Within r²SCAN+rVV10, a neutral gold self-interstitial in monoclinic CaNi4Au8 [No. 12] (periodic cell with 26 atoms) (remark: doubtful: a label or description may not fit the structure that was computed) is found to have a DOS within ~0.4 eV of EF of 0.655 states/eV per atom.

Within r2SCAN, a substitutional arsenic impurity at the germanium site in tetragonal FeAlGe [No. 107] (1 in every 9 substituted) is found to have a DOS within ~0.4 eV of EF of 0.192 states/eV per atom, a spin polarization P close to the Fermi level of 85.69 %, a total spin moment ms of the cell of 10 μB and a highest spin magnetic moment among all atomic sites of 1.457 μB.

Within r²SCAN+rVV10, ZrCuAl [P31m] is found to have a DOS within ~0.4 eV of EF of 0.448 states/eV per atom.

Within r2SCAN, trigonal HfNb5C3N3 [No. 156] is found to have a DOS within ~0.4 eV of EF of 0.309 states/eV per atom.

A neutral phosphorus self-interstitial in trigonal Y2Pd6P3 [No. 157] (periodic cell with 33 atoms) was studied in HSE06, where its DOS within ~0.4 eV of EF equals 0.323 states/eV per atom.

Within HSE06, a substitutional germanium impurity at the carbon site (site 1 of 6) in trigonal TiMoSiC3 [No. 156] (1 in every 18 substituted) is found to have a DOS within ~0.4 eV of EF of 0.120 states/eV per atom.

trigonal Ag4Cu5 [No. 156] was studied in PBEsol, where its DOS within ~0.4 eV of EF equals 0.287 states/eV per atom.

cubic Y4Ir7Ge6 [No. 229] was studied in v2-sregTM, where its DOS within ~0.4 eV of EF equals 0.382 states/eV per atom.

Within PBEsol, a substitutional tantalum impurity at the vanadium site (site 2 of 3) in monoclinic V5Al [No. 12] (1 in every 20 substituted) is found to have a DOS within ~0.4 eV of EF of 1.097 states/eV per atom.

Within MS-B86bl, cubic Ti6Ir7Al16 [No. 225] (remark: doubtful) is found to have a DOS within ~0.4 eV of EF of 0.518 states/eV per atom.

A substitutional calcium impurity at the lanthanum site (next to 4 La and 12 Pt) in monoclinic La3YPt8 [No. 8] (1 in every 9 substituted) was studied in PBEsol (remark: doubtful: the average over energy may be far from the value at the Fermi level itself, and can even change the other way), where its DOS within ~0.4 eV of EF equals 0.512 states/eV per atom.

Within PBEsol, CaRuGa2 [Pnma] is found to have a DOS within ~0.4 eV of EF of 0.509 states/eV per atom.

A substitutional tungsten impurity at the molybdenum site in D019 MoCo3 (25% W-doped) was studied in PBEsol, where its DOS within ~0.4 eV of EF equals 0.889 states/eV per atom, its spin polarization P close to the Fermi level equals -2.28 %, its total spin moment ms of the cell equals 2.982 μB and its highest spin magnetic moment among all atomic sites equals 0.316 μB.

A neutral H interstitial in LaAl3Ge2 [P63/mmc] (48-atom cell) was studied in r2SCAN, where its DOS within ~0.4 eV of EF equals 0.376 states/eV per atom.

A substitutional aluminum impurity at the germanium site (site 1 of 3) in trigonal RhGe4 [No. 152] (1 in every 24 substituted) was studied in r²SCAN+SOC, where its DOS within ~0.4 eV of EF equals 0.237 states/eV per atom.

A substitutional gallium impurity at the germanium site (site 1 of 8) in orthorhombic Y4FeGe8 [No. 25] (1 in every 16 substituted) was studied in r²SCAN+rVV10, where its DOS within ~0.4 eV of EF equals 0.421 states/eV per atom, its spin polarization P close to the Fermi level equals -20.25 %, its total spin moment ms of the cell equals 4.559 μB and its highest spin magnetic moment among all atomic sites equals 2.210 μB.